DFT results

MACE-MPA-0 (machine-learned potential) gives LiCuBi2S6 (space group R3) a Hill-averaged shear modulus GH of 12.91 GPa, an isotropic Young's modulus in the Voigt–Reuss–Hill (VRH) scheme of 36.03 GPa, a single-crystal elastic constant C11 of 79.90 GPa, a single-crystal elastic constant C12 of 48.43 GPa, a single-crystal elastic constant C13 of 45.11 GPa and a single-crystal elastic constant C33 of 77.71 GPa.